Q: What does PBEsol give for tetragonal Co₂AlCu (space group P4mm, no. 99)?
A: The orbital contribution to the magnetic moment of the most magnetic element is 0.053 μB, the VRH shear modulus G is 74.90 GPa, the modulus of elasticity (Hill average) is 197.2 GPa, the C11 is 265.2 GPa, the C12 is 113.8 GPa and the C13 is 167.1 GPa.

Task: estimate the PBEsol result for CrRh3 (space group Pm-3m) (+1% biaxial strain in the (001) plane).
Answer: orbital contribution to the magnetic moment of the most magnetic element -0.002 μB, ΔE vs. the undeformed cell 3.632 meV/atom and average in-plane stress (σxx + σyy)/2 (tensile > 0) 4.512 GPa

Task: estimate the PBEsol result for cubic TaCo₂Al (space group Fm-3m, no. 225) (+1% (110) biaxial strain).
Answer: orbital contribution to the magnetic moment of the most magnetic element 0.054 μB, ΔE vs. the undeformed cell 3.025 meV/atom and average in-plane stress (σxx + σyy)/2 (tensile > 0) 3.944 GPa

Q: What does WC give for tetragonal Fe₂CoNi (space group I4/mmm, no. 139)?
A: The orbital contribution to the magnetic moment of the most magnetic element is 0.062 μB.

Task: estimate the PBEsol result for Mn2NiGaN (space group P4/mmm).
Answer: orbital contribution to the magnetic moment of the most magnetic element 0.005 μB, polycrystalline Poisson's ratio ν (Hill average) 0.313, polycrystalline longitudinal sound velocity 6.586 km/s, polycrystalline transverse sound velocity 3.433 km/s and elastic-constant Debye temperature TD 521.7 K

Q: What does PBEsol give for ScFeC2 (space group Amm2) (+1.6% biaxial strain in the (001) plane)?
A: The orbital contribution to the magnetic moment of the most magnetic element is 0.026 μB, the ΔE vs. the undeformed cell is 4.541 meV/atom and the average in-plane stress (σxx + σyy)/2 (tensile > 0) is 4.469 GPa.

Task: estimate the PBEsol result for orthorhombic VFeCoNi (space group Pmmm, no. 47) (remark: doubtful).
Answer: orbital contribution to the magnetic moment of the most magnetic element 0.044 μB, VRH shear modulus G 133.2 GPa, modulus of elasticity (Hill average) 336.0 GPa, polycrystalline Poisson's ratio ν (Hill average) 0.262, polycrystalline longitudinal sound velocity 6.902 km/s and polycrystalline transverse sound velocity 3.921 km/s

Q: What does WC give for cubic Co₂GaGe (space group Fm-3m, no. 225) (uniaxial strain ∥ [111]: +2.25%)?
A: The orbital contribution to the magnetic moment of the most magnetic element is 0.026 μB.

Q: What does r2SCAN give for tetragonal FeNi₂Ga (space group P4/mmm, no. 123) (at 7.5 gigapascals) (remark: doubtful)?
A: The orbital contribution to the magnetic moment of the most magnetic element is 0.047 μB.

Task: estimate the LDA result for Mn2FeSn (space group P4/mmm).
Answer: orbital contribution to the magnetic moment of the most magnetic element 0.039 μB

Q: What does PBEsol give for tetragonal FeAlSn (space group I4mm, no. 107) (+1.5% (001) biaxial strain)?
A: The orbital contribution to the magnetic moment of the most magnetic element is 0.044 μB, the ΔE vs. the undeformed cell is 3.117 meV/atom and the average in-plane stress (σxx + σyy)/2 (tensile > 0) is 2.221 GPa.

Q: What does r2SCAN give for tetragonal VMnAl₂ (space group P4/mmm, no. 123) (-3% (001) biaxial strain) (remark: doubtful)?
A: The orbital contribution to the magnetic moment of the most magnetic element is 0.016 μB, the ΔE vs. the undeformed cell is 23.52 meV/atom and the average in-plane stress (σxx + σyy)/2 (tensile > 0) is -9.598 GPa.

Q: What does PBEsol give for tetragonal MnPtNi₂ (space group P4/mmm, no. 123)?
A: The orbital contribution to the magnetic moment of the most magnetic element is 0.079 μB.

Q: What does PBEsol give for tetragonal MnPdNiGa (space group I-4m2, no. 119) (+1% (001) biaxial strain)?
A: The orbital contribution to the magnetic moment of the most magnetic element is 0.025 μB, the ΔE vs. the undeformed cell is 1.477 meV/atom and the average in-plane stress (σxx + σyy)/2 (tensile > 0) is 1.573 GPa.

Task: estimate the LDA result for cubic MnPd₂In (space group Fm-3m, no. 225).
Answer: orbital contribution to the magnetic moment of the most magnetic element 0.023 μB

Task: estimate the r2SCAN result for tetragonal MnPt₃Ni₄ (space group P4/mmm, no. 123) (+1% (001) biaxial strain) (remark: not the ground state; doubtful).
Answer: orbital contribution to the magnetic moment of the most magnetic element 0.011 μB, ΔE vs. the undeformed cell 1.420 meV/atom and average in-plane stress (σxx + σyy)/2 (tensile > 0) 1.730 GPa

Q: What does r2SCAN give for CrFe4Rh (space group F-43m) (+2.25% biaxial strain in the (001) plane, other dimensions held) (remark: doubtful)?
A: The orbital contribution to the magnetic moment of the most magnetic element is -0.036 μB, the ΔE vs. the undeformed cell is 15.66 meV/atom and the average in-plane stress (σxx + σyy)/2 (tensile > 0) is 7.904 GPa.

Q: What does LDA give for hexagonal PtNi₇ (space group P-6m2, no. 187)?
A: The orbital contribution to the magnetic moment of the most magnetic element is 0.037 μB, the polycrystalline Poisson's ratio ν (Hill average) is 0.346, the polycrystalline longitudinal sound velocity is 5.657 km/s, the polycrystalline transverse sound velocity is 2.748 km/s and the elastic-constant Debye temperature TD is 416.5 K.

Q: What does WC give for tetragonal CoAu₂Pd (space group P4/mmm, no. 123)?
A: The orbital contribution to the magnetic moment of the most magnetic element is 0.063 μB.

Q: What does PBEsol give for cubic Mn₂CoIn (space group F-43m, no. 216) (+2.4% (001) biaxial strain) (remark: doubtful)?
A: The orbital contribution to the magnetic moment of the most magnetic element is 0.015 μB, the ΔE vs. the undeformed cell is 6.336 meV/atom and the average in-plane stress (σxx + σyy)/2 (tensile > 0) is 2.740 GPa.

Task: estimate the PBEsol result for tetragonal RuCo₂AlC (space group P4/mmm, no. 123).
Answer: orbital contribution to the magnetic moment of the most magnetic element -0.004 μB, polycrystalline Poisson's ratio ν (Hill average) 0.271, polycrystalline longitudinal sound velocity 7.499 km/s, polycrystalline transverse sound velocity 4.200 km/s and elastic-constant Debye temperature TD 628.6 K

Q: What does LDA give for tetragonal Pt₄Co₄Ge (space group I4/mmm, no. 139)?
A: The orbital contribution to the magnetic moment of the most magnetic element is 0.054 μB, the polycrystalline Poisson's ratio ν (Hill average) is 0.326, the polycrystalline longitudinal sound velocity is 4.853 km/s, the polycrystalline transverse sound velocity is 2.464 km/s and the elastic-constant Debye temperature TD is 353.2 K.

Task: estimate the r2SCAN result for tetragonal BaYMn₄P₄ (space group P4/mmm, no. 123) (at 6 gigapascals) (remark: doubtful).
Answer: orbital contribution to the magnetic moment of the most magnetic element 0.023 μB

Q: What does PBEsol give for FeCoAl2 (space group P4/mmm)?
A: The orbital contribution to the magnetic moment of the most magnetic element is 0.044 μB.